Ba3Fe2TeO9 in P63/mmc by r²SCAN+U → noncollinear stabilization energy relative to the most stable collinear configuration 0.0 meV per magnetic atom, stabilisation energy of non-collinear magnetic order at fixed crystal structure 0.0 meV per magnetic atom, noncoplanar stabilization energy relative to the most stable coplanar or collinear spin configuration 0.0 meV per magnetic atom, energy gain of the lowest magnetic state found (collinear or noncollinear) over the trial's own order 0.0 meV per magnetic atom, net magnetic moment per magnetic atom with unconstrained spin directions 0.00 μ_B, net magnetization μ₀M with unconstrained spin directions 0.00 T
TcIrFe₂O₈ in P2, no. 3 by r2SCAN → noncollinear stabilization energy relative to the most stable collinear configuration 0.0 meV per magnetic atom, stabilisation energy of non-collinear magnetic order at fixed crystal structure 0.0 meV per magnetic atom, noncoplanar stabilization energy relative to the most stable coplanar or collinear spin configuration 0.0 meV per magnetic atom, energy gain of the lowest magnetic state found (collinear or noncollinear) over the trial's own order 0.0 meV per magnetic atom, net magnetic moment per magnetic atom with unconstrained spin directions 0.00 μ_B, net magnetization μ₀M with unconstrained spin directions 0.00 T
FeSbO₄ (iron(III) antimonate) in Cm, no. 8 by r²SCAN+U → noncollinear stabilization energy relative to the most stable collinear configuration 0.0 meV per magnetic atom, stabilisation energy of non-collinear magnetic order at fixed crystal structure 0.0 meV per magnetic atom, noncoplanar stabilization energy relative to the most stable coplanar or collinear spin configuration 0.0 meV per magnetic atom, energy gain of the lowest magnetic state found (collinear or noncollinear) over the trial's own order 0.0 meV per magnetic atom, net magnetic moment per magnetic atom with unconstrained spin directions 1.67 μ_B, net magnetization μ₀M with unconstrained spin directions 0.29 T
AcMnGe in P4/nmm by r2SCAN → noncollinear stabilization energy relative to the most stable collinear configuration 0.0 meV per magnetic atom, stabilisation energy of non-collinear magnetic order at fixed crystal structure 0.0 meV per magnetic atom, noncoplanar stabilization energy relative to the most stable coplanar or collinear spin configuration 0.0 meV per magnetic atom, energy gain of the lowest magnetic state found (collinear or noncollinear) over the trial's own order 0.0 meV per magnetic atom, net magnetic moment per magnetic atom with unconstrained spin directions 0.00 μ_B, net magnetization μ₀M with unconstrained spin directions 0.00 T
VMg₂O₃ in Imm2, no. 44 by r2SCAN → noncollinear stabilization energy relative to the most stable collinear configuration 14.1 meV per magnetic atom, stabilisation energy of non-collinear magnetic order at fixed crystal structure 7.2 meV per magnetic atom, noncoplanar stabilization energy relative to the most stable coplanar or collinear spin configuration 0.0 meV per magnetic atom, energy gain of the lowest magnetic state found (collinear or noncollinear) over the trial's own order 14.1 meV per magnetic atom, relative spin angle θ for the closest neighbors that are not collinear 133 deg, net magnetic moment per magnetic atom with unconstrained spin directions 0.15 μ_B